Calculated properties

At the PBEsol level, a slab cut parallel to the (100) plane of CaPd₄In₂ intermetallic (about 8 Å thick, orientation given in the ordered crystal's axes, with lead in place of the outermost indium) shows a vacuum work function of 4.3 eV.
According to LAK, Ge substituting for As in K3Ag3As2 in R-3m (1 in 8) has a calculated maximum gap around the Fermi energy of 0.938 eV and a calculated E_gap (HOMO-LUMO) of 0.000 eV.
At the HSE06 level, the (10-11) surface of YCr2O6 in P-31m (12.7 Å film) shows an ionization energy of 6.5 eV.
At the optPBE-vdW level, neutral N at an interstitial site in trigonal Pd₃Ni₃Ge₂Si in P31m (27-atom supercell, referenced to the pure elements) (remark: doubtful: it includes the strain energy of another functional's geometry) shows a ΔEf of 3.5 eV.
At the r2SCAN level, a substitutional Hg impurity at the Al site in monoclinic Ca₂AlGeP in P2₁/m (12.5% Hg doping) shows a lattice parameter a of 6.707 Å, a unit-cell edge length b of 4.200 Å, a c-axis lattice parameter of 8.560 Å, an average bond length at the dopant site (4 nearest neighbors) of 2.735 Å and a volumetric strain based on volume per atom of 1.175 %.
At the r2SCAN level, a (10-10)-oriented surface of hexagonal magnesium nickel indium germanide (Mg₃NiIn₃Ge₂) in P-62m (slab thickness = 18.8 Å) shows a vacuum work function of 4.0 eV.
At the r2SCAN level, Fe substituting for V in MgV2O4 in I41/amd (1 in 8) (remark: doubtful) shows a DOS spin polarization near EF of -20.96 %.
According to PBEsol, the (100) surface of BaAlSiF in P4/nmm (8.4 Å film) has a conduction band minimum below the vacuum level of 3.4 eV.
At the PBEsol level, a substitutional B impurity at the C site in hexagonal Ta₄ZnC₂P in P-6m2 (1/8 substitution) shows a substitution energy of 0.0 eV.
At the PBEsol level, Co substituting for Mo in A15 Mo3Ge in Pm-3n (1 in 24) (remark: doubtful) shows a total magnetic moment per cell of 0.696 μ_B.
At the LDA level, a substitutional Bi impurity at the Sn site in a sheet of ordered Sn₀.₅Ge₀.₅Se₂ (1/4 substitution) (remark: doubtful: it includes the strain energy of another functional's geometry) shows a substitution energy of 0.8 eV.
At the HSE12s level, a substitutional As impurity at the N site in antiperovskite PdCu₃N (1/7 substitution) (remark: doubtful: the k-points may have missed a band edge, or a crossing of bands) shows an electronic density of states near the Fermi level (within about 0.4 eV) of 0.055 states/eV per atom.
At the PET-OMat-S (machine-learned potential) level, Sr4Pd8InGa3 in Fmm2 shows an atomic volume of 23 Å3/atom.
At the PBEsol level, orthorhombic hafnium zirconium titanium oxide (HfZr₂TiO₈) in Imm2 shows an atomic volume of 12 Å3/atom.
According to HSE06, a (100)-oriented surface of orthorhombic lithium iron oxide (LiFeO₃) in Pnna (slab thickness = 9.5 Å) (remark: not the ground state; doubtful: it includes the strain energy of another functional's geometry) has a surface energy γ of 1.0 J/m².
According to EAM (force field), monoclinic Pd₇Au₅ intermetallic in C2/m has a lowest optical phonon frequency at Γ (imaginary shown as negative) of 43.41 cm^-1.